Calculated properties

NaAlO2 in Pna21 was studied in the Bethe-Salpeter equation (on r2SCAN's bands), where its lowest singlet exciton binding energy from the Bethe–Salpeter equation equals 0.977 eV, its energy of the first non-dark singlet exciton relative to the lowest singlet equals 415 meV and its singlet–triplet exchange splitting of the lowest exciton equals 159.5 meV.
Within the Bethe-Salpeter equation (on r2SCAN's bands), K3SbS3 in P2_13 (gap: HSE06) is found to have a lowest singlet exciton binding energy from the Bethe–Salpeter equation of 1.143 eV, an energy offset ΔE of the lowest optically bright exciton from the lowest singlet state of 56 meV, an energy of the first non-dark singlet exciton relative to the lowest singlet of 56 meV, a total oscillator strength of the lowest bright exciton of 0.56 per nm³, a lowest bright exciton oscillator strength for optimally polarised light of 0.6 per nm³ and a singlet–triplet exchange splitting of the lowest exciton of 382.0 meV.